Computed values

r2SCAN run on Ga6IrRu5 [Immm] finished: states at the Fermi level per eV per atom of its element (Ru 4d) = 1.55, states at the Fermi level per eV per atom of its element (Ir 5d) = 0.72, states at the Fermi level per eV per atom of its element (Ga 4s) = 0.015, states at the Fermi level per eV per atom of its element (Ga 4p) = 0.11
r2SCAN run on Sc10Si3As3 [P-62m] finished: states at the Fermi level per eV per atom of its element (Sc 3d) = 0.89, states at the Fermi level per eV per atom of its element (Si 3p) = 0.064, states at the Fermi level per eV per atom of its element (As 4s) = 0.005, states at the Fermi level per eV per atom of its element (As 4p) = 0.043
r2SCAN run on Sc8AsSe3S4 [R-3m] finished: states at the Fermi level per eV per atom of its element (Sc 3d) = 0.87, states at the Fermi level per eV per atom of its element (As 4s) = 0.004, states at the Fermi level per eV per atom of its element (As 4p) = 0.087, states at the Fermi level per eV per atom of its element (Se 4p) = 0.080, states at the Fermi level per eV per atom of its element (S 3p) = 0.043
r2SCAN run on LaMg5Ge2 [Immm] finished: states at the Fermi level per eV per atom of its element (La 5d) = 0.96, states at the Fermi level per eV per atom of its element (La 4f) = 0.069, states at the Fermi level per eV per atom of its element (Ge 4s) = 0.043, states at the Fermi level per eV per atom of its element (Ge 4p) = 0.12
r2SCAN run on Al4Co5Mn [P4/mmm] finished: states at the Fermi level per eV per atom of its element (Mn 3d) = 0.40, states at the Fermi level per eV per atom of its element (Co 3d) = 0.31, states at the Fermi level per eV per atom of its element (Al 3p) = 0.089
r2SCAN run on InTiHfC [P-3m1] finished: states at the Fermi level per eV per atom of its element (Hf 5d) = 0.33, states at the Fermi level per eV per atom of its element (Ti 3d) = 0.55, states at the Fermi level per eV per atom of its element (In 5s) = 0.030, states at the Fermi level per eV per atom of its element (In 5p) = 0.10, states at the Fermi level per eV per atom of its element (C 2p) = 0.024
r2SCAN run on IrRuZr6 [I4/mmm] finished: states at the Fermi level per eV per atom of its element (Zr 4d) = 0.70, states at the Fermi level per eV per atom of its element (Ru 4d) = 0.65, states at the Fermi level per eV per atom of its element (Ir 5d) = 0.50
r2SCAN+rVV10 run on TiAg6Cl12 [R-3] finished: states at the Fermi level per eV per atom of its element (Ag 4d) = 0.63, states at the Fermi level per eV per atom of its element (Ti 3d) = 0.26, states at the Fermi level per eV per atom of its element (Cl 3p) = 0.41
r2SCAN+rVV10 run on La4SbTe2S [P2/m] finished: states at the Fermi level per eV per atom of its element (La 5d) = 0.71, states at the Fermi level per eV per atom of its element (La 4f) = 0.14, states at the Fermi level per eV per atom of its element (Sb 5s) = 0.003, states at the Fermi level per eV per atom of its element (Sb 5p) = 0.083, states at the Fermi level per eV per atom of its element (Te 5s) = 0.003, states at the Fermi level per eV per atom of its element (Te 5p) = 0.076
r2SCAN run on AuRh6Nb5 [Immm] finished: states at the Fermi level per eV per atom of its element (Nb 4d) = 0.84, states at the Fermi level per eV per atom of its element (Rh 4d) = 0.48, states at the Fermi level per eV per atom of its element (Au 5d) = 0.19
r2SCAN run on Y6SnSi2 [Immm] finished: states at the Fermi level per eV per atom of its element (Y 4d) = 0.63, states at the Fermi level per eV per atom of its element (Sn 5s) = 0.009, states at the Fermi level per eV per atom of its element (Sn 5p) = 0.076, states at the Fermi level per eV per atom of its element (Si 3p) = 0.082
r2SCAN run on AlPt6Mn [P4/mmm] finished: states at the Fermi level per eV per atom of its element (Mn 3d) = 0.26, states at the Fermi level per eV per atom of its element (Pt 5d) = 0.84, states at the Fermi level per eV per atom of its element (Al 3p) = 0.12
r2SCAN run on Al3ZnSr [I-4m2] finished: states at the Fermi level per eV per atom of its element (Sr 4d) = 0.28, states at the Fermi level per eV per atom of its element (Zn 3d) = 0.009, states at the Fermi level per eV per atom of its element (Al 3p) = 0.22
r2SCAN run on Mg23Ba6 [Fm-3m] finished: states at the Fermi level per eV per atom of its element (Ba 5d) = 1.30
r2SCAN run on GaMnMo [I4mm] finished: states at the Fermi level per eV per atom of its element (Mo 4d) = 0.94, states at the Fermi level per eV per atom of its element (Mn 3d) = 0.39, states at the Fermi level per eV per atom of its element (Ga 4s) = 0.018, states at the Fermi level per eV per atom of its element (Ga 4p) = 0.15
r2SCAN run on YAu8Zn2 [C2/m] finished: states at the Fermi level per eV per atom of its element (Y 4d) = 0.39, states at the Fermi level per eV per atom of its element (Au 5d) = 0.048, states at the Fermi level per eV per atom of its element (Zn 3d) = 0.004
r2SCAN run on Zn3Au3Ti2 [R3m] finished: states at the Fermi level per eV per atom of its element (Ti 3d) = 0.79, states at the Fermi level per eV per atom of its element (Au 5d) = 0.060, states at the Fermi level per eV per atom of its element (Zn 3d) = 0.006
r2SCAN run on Ag3BaSi2 [C2/m] finished: states at the Fermi level per eV per atom of its element (Ba 5d) = 0.59, states at the Fermi level per eV per atom of its element (Ag 4d) = 0.11, states at the Fermi level per eV per atom of its element (Si 3p) = 0.77
r2SCAN run on CdCuPdLu [F-43m] finished: states at the Fermi level per eV per atom of its element (Lu 5d) = 0.89, states at the Fermi level per eV per atom of its element (Lu 4f) = 0.002, states at the Fermi level per eV per atom of its element (Pd 4d) = 0.16, states at the Fermi level per eV per atom of its element (Cu 3d) = 0.077, states at the Fermi level per eV per atom of its element (Cd 4d) = 0.010
r2SCAN+rVV10 run on BiHg2K2 [Immm] finished: states at the Fermi level per eV per atom of its element (Hg 5d) = 0.010, states at the Fermi level per eV per atom of its element (Bi 6s) = 0.017, states at the Fermi level per eV per atom of its element (Bi 6p) = 0.68
r2SCAN run on SnGa14Zn [P4/mmm] finished: states at the Fermi level per eV per atom of its element (Zn 3d) = 0.010, states at the Fermi level per eV per atom of its element (Ga 4s) = 0.12, states at the Fermi level per eV per atom of its element (Ga 4p) = 0.25, states at the Fermi level per eV per atom of its element (Sn 5s) = 0.091, states at the Fermi level per eV per atom of its element (Sn 5p) = 0.30
r2SCAN+rVV10 run on SnCrSe2 [P21/m] finished: states at the Fermi level per eV per atom of its element (Cr 3d) = 0.15, states at the Fermi level per eV per atom of its element (Sn 5s) = 0.092, states at the Fermi level per eV per atom of its element (Sn 5p) = 0.34, states at the Fermi level per eV per atom of its element (Se 4p) = 0.35
r2SCAN run on B2 CdAu [Pm-3m] finished: states at the Fermi level per eV per atom of its element (Au 5d) = 0.045, states at the Fermi level per eV per atom of its element (Cd 4d) = 0.005
r2SCAN run on BiCu2S3 [Fdd2] finished: states at the Fermi level per eV per atom of its element (Bi 6s) = 0.079, states at the Fermi level per eV per atom of its element (Bi 6p) = 0.090, states at the Fermi level per eV per atom of its element (Cu 3d) = 0.71, states at the Fermi level per eV per atom of its element (S 3p) = 0.74